Calculated properties

At the DFT (r2SCAN) level, monoclinic BaAcCu4(3 1 1) surface in C2/m shows a surface energy γ of 0.7 J/m^2.

At the DFT (r2SCAN) level, cubic LiThCu4 in F-43m shows a shear modulus G of 38 GPa and an E-modulus of 102 GPa.

According to DFT (r2SCAN), Ti2SiB2 in Cmmm has a net spin moment of 0.0 μB/atom.

At the r2SCAN+U level, K7CuTa8O24 in P4mm shows a V/N of 13 Å^3/atom.

At the DFT (r2SCAN) level, perovskite LaZrO2N shows a crystal density of 6.51 g/cm3, an energy relative to competing phases of 19 meV/atom and a cohesive energy (E_coh) of 7.06 eV per atom.

At the DFT (r2SCAN) level, monoclinic AcTaO4(1 0 -2) surface in P2_1/c shows a surface energy γ of 1.0 J/m^2.

According to DFT (r2SCAN), orthorhombic YZrGe2 in Pmn2_1 has a net spin moment of 0.0 μB/atom.

At the DFT (r2SCAN) level, orthorhombic CrTa5S4 in Aem2 (remark: the magnetic order is undecided) shows a largest atomic magnetic moment of 1.99 μB, a Js of 0.07 T, a magnitude of the spin polarisation of the Fermi-level density of states of 92 % and a min(E_non-FM) − EFM of 6 meV per magnetic atom.

According to DFT (r2SCAN), cubic DyPdCu4 in F-43m has a ΔHf of -0.4 eV per atom.

At the hybrid DFT (HSE06) level, Cd5O2(PO4)2 in P21/c shows a computed bandgap energy of 3.1 eV.

At the DFT (r2SCAN) level, rhombohedral RhZr2N2Se2 in R-3m shows a crystal density of 7.05 g/cm3, an energy relative to competing phases of 115 meV/atom, a cohesive energy (E_coh) of 5.85 eV per atom and an electronic DOS g(EF) of 0.34 per eV per atom.

According to DFT (r2SCAN), orthorhombic Y2Po3(1 0 3) surface in Fddd has a surface energy γ of 0.4 J/m^2.